DFT results

MACE-MPA-0 (machine-learned potential) run on IrCo2Pt3 [P-3m1, No. 164] finished: shear modulus (Hill average) = 113.3 GPa, Young's modulus (Hill average) = 297.4 GPa, elastic constant C11 = 455.6 GPa, elastic constant C12 = 208.4 GPa, elastic constant C13 = 161.9 GPa, elastic constant C33 = 407.9 GPa
revPBE run on zinc-blende InSb, (110) facet, thickness t = 7.0 Å finished: ionization potential = 4.52 eV [observed: ionisation energy 4.77 eV (single crystal, (110) face, 300 K, p-type, 5e14 cm-3, photoelectric emission)]
PBEsol run on wolframite-type ScTaO4 [P2/c] finished: volume = 11.5 Å³ per atom
SevenNet-0 (machine-learned potential) run on Hf2Zr2N3 [R3m, No. 160], tungsten substitutional on hafnium (W_Hf) (6-fold site), 1 out of 8 finished: substitution energy = 4.33 eV
r²SCAN run on VFeSb [F-43m], neutral Sb vacancy, 24-atom cell finished: computed gap between filled and empty levels = 0.000 eV
LDA run on Ni3Sn [Pmmn], (100) surface, 6.3 Å film (remark: doubtful: it includes the strain energy of another functional's geometry) finished: surface energy = 2.09 J/m²
r²SCAN run on matlockite (PbFCl), sulfur substitutional on chlorine (S_Cl), 1 out of 8 finished: net spin moment of the cell = 0.997 μB, largest spin moment on one atom = 0.521 μB
PBEsol run on Al2CS [R3m], (11-20) surface, 3.4 Å film finished: ionization potential = 4.86 eV